DFT results

We ran PBEsol on TiWAlSn3 (space group Cc, monoclinic) (remark: doubtful: the cell and its end members may not have kept one structure) and found that its energy of mixing from TiWSn4 and TiWAl4 in the Fdd2 structure is 16.87 meV/atom.